At the harmonic transition-state theory on rev-vdW-DF2 level, the reaction TaHCp2* → TaH(Cp)* + (Cp)* on Si-terminated TaSi2(10-12) (remark: this method missed its lab check on barriers; the barrier may be far too high, as the path may not begin at the reactant's lowest pose) shows a log10 of the forward rate constant in s⁻¹ (200 °C) of 2.9, a log10 of the forward rate constant in s⁻¹ (300 °C) of 4.6, a log10 of the forward rate constant in s⁻¹ (400 °C) of 5.9 and a log10 of the backward rate constant in s⁻¹ (300 °C, per site at unit coverages) of -4.8. According to harmonic transition-state theory on optB88-vdW//rev-vdW-DF2, SiHCH₃* → CH₃* + SiH* on Ni(111) (remark: the same calculation in rev-vdW-DF2 missed its lab check on barriers) has a log10 of the forward rate constant in s⁻¹ (200 °C) of 1.9, a log10 of the forward rate constant in s⁻¹ (300 °C) of 3.7, a log10 of the forward rate constant in s⁻¹ (400 °C) of 5.0 and a log10 of the backward rate constant in s⁻¹ (300 °C, per site at unit coverages) of 8.1. According to harmonic transition-state theory on rev-vdW-DF2, the reaction CH3CO* → CH2CO* + H* on Ir(111) (remark: this method missed its lab check on barriers) has a log10 of the forward rate constant in s⁻¹ (200 °C) of 3.2, a log10 of the forward rate constant in s⁻¹ (300 °C) of 4.7, a log10 of the forward rate constant in s⁻¹ (400 °C) of 5.8 and a log10 of the backward rate constant in s⁻¹ (300 °C, per site at unit coverages) of 6.7. According to harmonic transition-state theory on r2SCAN+rVV10//rev-vdW-DF2, the reaction C2H2* → CHC* + H* on Si-terminated tetragonal MoSi2(112) (remark: the same calculation in rev-vdW-DF2 missed its lab check on barriers) has a log10 of the forward rate constant in s⁻¹ (200 °C) of 3.4, a log10 of the forward rate constant in s⁻¹ (300 °C) of 5.2, a log10 of the forward rate constant in s⁻¹ (400 °C) of 6.4, a log10 of the backward rate constant in s⁻¹ (300 °C, per site at unit coverages) of 2.3 and a log10 of the reaction probability per collision from the gas (300 °C) of 0.0. At the harmonic transition-state theory on optB88-vdW//rev-vdW-DF2 level, the dissociation of adsorbed Ru(CO)₄ into adsorbed Ru(CO)₃ and CO on the Al-terminated RuAl(100) surface (remark: the same calculation in rev-vdW-DF2 missed its lab check on barriers; it probably has a faster way to split) shows a log10 of the forward rate constant in s⁻¹ (200 °C) of 12.2, a log10 of the forward rate constant in s⁻¹ (300 °C) of 12.2, a log10 of the forward rate constant in s⁻¹ (400 °C) of 12.3, a log10 of the backward rate constant in s⁻¹ (300 °C, per site at unit coverages) of 6.0 and a log10 of the reaction probability per collision from the gas (300 °C) of 0.0. According to harmonic transition-state theory on r2SCAN+rVV10//rev-vdW-DF2, the reaction RuCp2* → Ru(Cp)* + (Cp)* on Ru(10-15) precovered with 1.8 (Cp) per nm² (supercell area of 1.69 nm²) (remark: the same calculation in rev-vdW-DF2 missed its lab check on clean surfaces' barriers; the barrier may be too high, as the path starts above the reactants' lowest state; may be too fast, as any rise to the separated fragments isn't counted) has a log10 of the forward rate constant in s⁻¹ (200 °C) of 6.1, a log10 of the forward rate constant in s⁻¹ (300 °C) of 7.3, a log10 of the forward rate constant in s⁻¹ (400 °C) of 8.1 and a log10 of the reaction probability per collision from the gas (300 °C, if the layer doesn't block it) of 0.0. At the harmonic transition-state theory on RPBE//rev-vdW-DF2 level, the reaction Si2* → 2 Si* on Ni-terminated δ-Ni2Si(100) (axes b < a < c) (remark: the saddle has no imaginary mode on a rigid slab) shows a log10 of the forward rate constant in s⁻¹ (200 °C) of 8.2, a log10 of the forward rate constant in s⁻¹ (300 °C) of 9.0 and a log10 of the forward rate constant in s⁻¹ (400 °C) of 9.6. At the harmonic transition-state theory on rev-vdW-DF2 level, Rh(C₂H₅)F₅* → Rh(C₂H₄)F₅* + H* on Rh(111) (remark: this method missed its lab check on barriers; further bonds break past the saddle) shows a log10 of the forward rate constant in s⁻¹ (200 °C) of 4.2, a log10 of the forward rate constant in s⁻¹ (300 °C) of 5.7, a log10 of the forward rate constant in s⁻¹ (400 °C) of 6.7 and a log10 of the backward rate constant in s⁻¹ (300 °C, per site at unit coverages) of 2.9.